Simulation summary

crystal	space group	theory	shear modulus μ [GPa]	Young's modulus (Y) [GPa]	lateral contraction ratio ν	density [g cm⁻³]	bulk modulus (K) [GPa]	universal anisotropy index A^U
Sr2Ir2Ga3	C2/m	DFT-r2SCAN	38.0	98.8	0.30	8.53	79.3	1.4
La8CoCu2	C2/m	DFT-r2SCAN	12.9	34.3	0.33	6.66	33.3	1.4
Cu3Ir3S8	R-3m	DFT-r2SCAN	38.0	103	0.35	7.16	114	0.38
Heusler ErInPd2	-	DFT-r2SCAN	38.6	105	0.35	10.9	120	0.45